Simulation summary

PBEsol run on corundum-type indium sulphide, (0001) facet, 11.9 Å thick film (remark: doubtful: it includes the strain energy of another functional's geometry) finished: surface energy = 0.22 J/m²
PBE+D3 run on As2Ba3O14TeZn3 (P321) finished: direction-averaged hole mass m_h (harmonic mean) = 3.941 m0
PBE+D3 run on Cl4CsK3 (Pm-3m), neutral K vacancy (V_K), relative to the pure elements, supercell of 32 atoms (remark: doubtful: it includes the strain energy of another functional's geometry) finished: E_f = 5.16 eV
BLYP run on InCu3O2 (R-3m), (0001) surface, 6.5 Å film finished: calculated min. direct gap = 1.089 eV
PET-OMat-S (machine-learned potential) run on FeMnNi (I4mm) (remark: not the ground state) finished: ΔE_f = 0.02 eV atom⁻¹
PBEsol run on diamond-cubic Ge (Fd-3m), (111) surface, 6.7 Å film, hydrogen-capped finished: ionization potential = 4.65 eV
RPBE run on Co4HfZrSi4 (C2/m), (010) surface, 7.4 Å film (remark: doubtful: it includes the strain energy of another functional's geometry) finished: surface energy = 2.53 J/m²
PET-MAD-S 1.6 (machine-learned potential) run on LaSi2Ti (Pmc2_1) finished: lowest zone-center optical phonon frequency (negative if imaginary) = 73.54 cm^-1